amorphous phase of InGaZnO4 (270 K/ps quench), O atom (bonded to 2 Ga and 1 Zn; 3.53 Å from the defect) at an O vacancy (charge 0; the missing O was bonded to 1 In and 3 Zn; nearest metals In at 1.4 Å, Zn at 1.7 Å, Zn at 2.1 Å, Zn at 2.4 Å and Ga at 3.7 Å) | DFT (r2SCAN) (remark: such values missed their lab check; a learned potential made the glass) | C_Q(¹⁷O) 5.60 MHz | quadrupolar asymmetry 0.51